Calculated properties

Formula & Case & Functional & Remark & log₁₀ of uptake rate on TiN(100) over SiO2 (lower limit, 350 °C) & Upper limit of log10 of the uptake rate on TiN(100) over that on SiO2 at 350 °C \\
\hline
bare TiN(100) versus amorphous SiO2 with 4.1 OH per nm² & initial uptake of bis(N,N'-diisopropylacetamidinato)manganese with no inhibitor, precursor at 10 Pa & transition-state theory on r2SCAN+rVV10 (no better than guessing on published processes) & this method missed its lab check on sticking probabilities; first steps on ideal surfaces, not a film's selectivity; one patch of a glass that a learned potential made; the limits are for a further step that takes 1 s or no time; the slab has a lower form; this approach missed its lab check on selectivity; uptake on SiO2 may be too high; uptake on TiN(100) may be too high & -1.9 & 0.0 \\